Computed values

compound	symmetry	case	method	remark	surface energy γ [J/m2]
Fr2Se3	Cmc21	(110) surface, 6.5 Å film	PET-MAD-S 1.6 (machine-learned potential)	-	0.2
Sc3SiSe2(010) slab	#15	thickness t = 5.7 Å	PET-OMat-S (machine-learned potential)	-	1.4
CaBi2O4(010) slab	#43	thickness t = 14.9 Å	SOGGA	doubtful: it includes the strain energy of another functional's geometry	0.5
U2BiN2	I4/mmm	(101) surface, 3.7 Å film	PET-OMat-S (machine-learned potential)	-	1.1